DFT results

Sr8NiIn2 (space group C2/m, #12); r2SCAN; mean Bader atomic volume of strontium 35.9 Å³; mean Bader atomic volume of nickel 51.1 Å³; mean Bader atomic volume of indium 73.2 Å³